DFT results

According to DFT-PBE, trigonal AuInSn2 [No. 164] has a formation energy of -0.08 eV per atom.

According to DFT-r2SCAN, rhombohedral SrSc2SnO6 [No. 155] (remark: doubtful: it includes the strain energy of another functional's geometry) has a formation energy of -2.94 eV per atom.

At the DFT-PBEsol level, cubic Zn2CdPb [No. 216] shows a formation energy of 0.26 eV per atom.

At the DFT-PBE level, tetragonal GaTiTaO6 [No. 102] shows a formation energy of -2.61 eV per atom.

According to DFT-PBEsol, trigonal Ga3PAs2 [No. 156] has a formation energy of -0.33 eV per atom.

At the PET-OMat-S+D3(BJ) (machine-learned potential) level, SiGe5N8 [Cc] shows a formation energy of -0.38 eV per atom.

According to SevenNet-0 (machine-learned potential), rock salt CdS [No. 225] (remark: doubtful: it includes the strain energy of another functional's geometry) has a formation energy of -0.50 eV per atom. Experiment gives CdS (α, wurtzite, P63mc) a formation enthalpy of -34.5 kcal/mol (298 K).

At the PBE+D3 level, monoclinic Sn3Ge8C [No. 6] shows a formation energy of 0.27 eV per atom.